Calculated properties

formula, space group, system, functional, remark, result
CaCNi3, #221, -, LDA, -, heat of formation -0.1 eV per atom
TaTiO4, #65, under 10 GPa pressure, WC, -, magnetic moment per atom 0.0 μB per atom
CsCl-type CsBr, Pm-3m, -2.4% biaxial strain in the (110) plane, PBEsol, -, atomic volume 37 Å³/atom
MgHgS2, R3m, -0.8% uniaxial strain along [11-20], LDA, -, average Poisson strain 0.303 %
Ga5AlAs6, #157, -, RPBE, doubtful: it includes the strain energy of another functional's geometry, heat of formation -0.3 eV per atom
CuAu-ordered Ga2PAs, -, -, PET-OMAD-S (machine-learned potential), -, heat of formation -0.4 eV per atom
AlCuNi, #8, -, PBE, -, computed bandgap energy 0.0 eV
Zn3PbS4, #160, -, PET-OMAD-S (machine-learned potential), without LO-TO splitting, top zone-centre optical mode 337 cm-1
Mg2PI, #160, -, PBE+D3(BJ), -, computed bandgap energy 1.2 eV
Rb2BrI, #123, -, PBEsol, without LO-TO splitting, top zone-centre optical mode 95 cm-1
SnSi3O8, #71, -, r²SCAN+D3(BJ), -, hole conductivity effective mass (directional harmonic mean) 1.340 m_0
MoSe2 (molybdenum(IV) selenide), -, 2D slab, HSE06, -, IP 5.7 eV